hexagonal chromium disilicide, under uniaxial strain of +1.2% in the [0001] direction / PET-OMat-S+D3(BJ) (machine-learned potential) / strain energy per atom 1.568 meV atom⁻¹ / σ (uniaxial, tension positive) 3.735 GPa
h-boron nitride, under uniaxial strain of -1.6% in the [11-20] direction / GFN1-xTB (tight binding) / strain energy per atom 5.838 meV atom⁻¹ / σ (uniaxial, tension positive) -12.85 GPa